DFT results

Calculations on MnAl6Si2 (space group P-62m, no. 189) with SevenNet-0 (machine-learned potential) (remark: without LO-TO splitting) yield a top zone-centre optical mode of 315 1/cm.

With HISS, we obtain for neutral V(La) in La2Pd6Zn (space group P-3m1, no. 164) (27-site supercell) a N(E) within ~0.4 eV of EF of 0.214 states/eV per atom.

With SevenNet-l3i5 (machine-learned potential), we obtain for Fe2Co4Pd3Pt3 (space group Cm, no. 8) (remark: doubtful) an alloy formation enthalpy from the P3m1 parent compounds FeCo2Pd3 and FeCo2Pt3 of -32.51 meV per atom.

With HSE, we obtain for zinc tin trioxide (space group R-3c, no. 167) a calculated energy gap of 3.15 eV. As measured, ZnSnO3 (phase not stated) has a band gap of 3.5 eV (1e+20 carriers per cm³).

With HSE, we obtain for a (100)-cut slab of YRh2B2C (thickness ≈ 8 Å) a calculated energy gap of 0.00 eV.

With B3LYP, we obtain for NbVO5 (space group Pnma, no. 62) a calculated largest Eg near the Fermi energy of 3.609 eV and a calculated energy separation between the highest filled and lowest empty states of 3.609 eV.

With DFT-LDA, we obtain for Zn(Tl) (4-fold site) in Tl4ZrS4 (space group C2/m, no. 12) (1/12 substitution) (remark: doubtful: the k-mesh, or the interpolation on it, may be too coarse) a net spin magnetization integrated over the cell of 0.463 Bohr magnetons and a maximum local spin moment of 0.094 Bohr magnetons.

With PET-OMat-S (machine-learned potential), we obtain for MgLa2Co2 (space group P4/mbm, no. 127) a lowest zone-center optical phonon frequency (negative if imaginary) of 41.73 1/cm.

Calculations on KTlS (space group P21/m, no. 11) with GGA-PBEsol yield a ΔHf of -0.73 eV atom⁻¹.

Calculations on the (110) surface of La3NOS2 (space group C2/m) (7.8 Å film) with GGA-PBEsol yield a VBM depth below vacuum of 3.80 eV.

With GGA-PBEsol, we obtain for the (0 0 1) AuAsTe surface (space group Pnma, no. 62) (thickness t = 8.6 Å) a work function φ of 4.98 eV.

Calculations on the (110) surface of Mo2C (space group Pbcn) (7.4 Å film) with r²SCAN yield a surface energy σ of 3.00 J/m².

Calculations on the (10-10) Y6PdBi2 surface (space group P-62m, no. 189) (thickness t = 21.7 Å) with HSE yield a N(E) within ~0.2 eV of EF of 0.840 states/eV per atom.

Calculations on Zn2CdS2Se (space group Cmc21, no. 36) with HSE yield a ΔHf of -0.86 eV atom⁻¹.

Calculations on CaScSe2 (space group R-3m) with GGA-PBEsol yield a θD from elastic constants of 367.2 K.

Calculations on neutral V(Sn) (next to 3 S and 3 Se) in TiSnSSe3 (space group P3m1, no. 156) (36-site supercell) with HSE06+D3(BJ) yield a calculated largest Eg near the Fermi energy of 0.528 eV and a calculated energy separation between the highest filled and lowest empty states of 0.528 eV.